Computed values

Sc2AsPO8 (#119), +3% uniaxial strain along [100], other dimensions held by r²SCAN → hole mass (harmonic mean over directions) 3.252 m_e
Ga5AlN6 (#156), -0.5% biaxial strain in the (0001) plane by PBEsol → hole mass (harmonic mean over directions) 0.519 m_e, energy relative to the unstrained cell 0.753 meV/atom, mean in-plane stress, positive in tension -2.203 GPa
Al2GaBAs4 (#111), +2.4% biaxial strain in the (001) plane by PBEsol (remark: doubtful: the gap is so narrow that the bands may be inverted) → hole mass (harmonic mean over directions) 0.143 m_e
Pb2ZrSnO6 (#160) by PBEsol → hole mass (harmonic mean over directions) 0.870 m_e, energy relative to the P4mm structure -15.99 meV/atom
LaYAl2O6 (P4/mmm) by PBE (remark: doubtful) → hole mass (harmonic mean over directions) 0.831 m_e
Rb2GeSe3 (#12), -2.4% uniaxial strain along [001], other dimensions held by LDA → hole mass (harmonic mean over directions) 1.307 m_e
Nb2O5 (#59), +2.25% biaxial strain in the (010) plane by r²SCAN → hole mass (harmonic mean over directions) 2.131 m_e, energy relative to the unstrained cell 9.121 meV/atom, mean in-plane stress, positive in tension 4.673 GPa
GeSiO4 (#69), at 12 GPa by PBEsol (remark: doubtful) → hole mass (harmonic mean over directions) 1.831 m_e
GeSi2O6 (#5), +1% biaxial strain in the (001) plane by PBEsol (remark: doubtful) → hole mass (harmonic mean over directions) 3.301 m_e
HfZrI8 (#3) by optB88-vdW → hole mass (harmonic mean over directions) 0.629 m_e
spinel CdY2Se4, +2.25% shear strain between [110] and [001] by GLLB-SC → hole mass (harmonic mean over directions) 0.460 m_e
LiPb2O6I (#225), +3% biaxial strain in the (111) plane by PBE (remark: doubtful) → hole mass (harmonic mean over directions) 1.755 m_e
Sc8AlInN10 (#166) by PBE → hole mass (harmonic mean over directions) 0.577 m_e
GaAl3P2As2 (#6), +1.6% uniaxial strain along [001] by LDA → hole mass (harmonic mean over directions) 0.248 m_e
HfCl4 (#13) by r2SCAN+rVV10 (remark: doubtful) → hole mass (harmonic mean over directions) 1.774 m_e
Ba2MgCl4I2 (#139) by PBEsol → hole mass (harmonic mean over directions) 1.276 m_e
InGaAlP3 (#8), +1% uniaxial strain along [010] by PBE+D3(BJ) → hole mass (harmonic mean over directions) 0.245 m_e
K2Zn6O7 (#136), +1.5% biaxial strain in the (100) plane by PBEsol (remark: doubtful) → hole mass (harmonic mean over directions) 1.099 m_e
HfSiO4 (Fmmm) by LDA (remark: doubtful) → hole mass (harmonic mean over directions) 1.721 m_e
AuI, isolated sheet by revPBE+D3(BJ) (remark: doubtful: it relaxed to a cell whose proportions differ from the given one's by over 8%) → hole mass (harmonic mean over directions) 0.472 m_e, mean in-plane Young's modulus of the sheet 23.65 N/m
Pb3ZrTi2O9 (P4mm) by PBEsol+U → hole mass (harmonic mean over directions) 0.599 m_e
Ge2SnN4 (#160) by mBJ (remark: doubtful) → hole mass (harmonic mean over directions) 1.264 m_e
RuAsP (#31) by PBE (remark: doubtful) → hole mass (harmonic mean over directions) 0.315 m_e
YScGaN3 (#44), at 15 GPa by LDA → hole mass (harmonic mean over directions) 0.468 m_e
Zn4S2SeTe (#25) by TPSS (remark: doubtful) → hole mass (harmonic mean over directions) 0.303 m_e
K4P3I3 (#8) by PBE (remark: doubtful) → hole mass (harmonic mean over directions) 2.137 m_e
VReS4, sheet by LDA (VWN) → hole mass (harmonic mean over directions) 3.101 m_e
MoTe4Br (#2) by PBE (remark: doubtful) → hole mass (harmonic mean over directions) 0.898 m_e
double perovskite Cs2NaLaCl6 by r²SCAN (remark: doubtful) → hole mass (harmonic mean over directions) 2.123 m_e
TiOF2 (P4/mmm), at 6 GPa by PBEsol → hole mass (harmonic mean over directions) 0.515 m_e
Ge3Si3N8 (#9) by PBEsol (remark: doubtful) → hole mass (harmonic mean over directions) 1.293 m_e
Ag6Al5GaO12 (#162) by r²SCAN (remark: doubtful) → hole mass (harmonic mean over directions) 5.927 m_e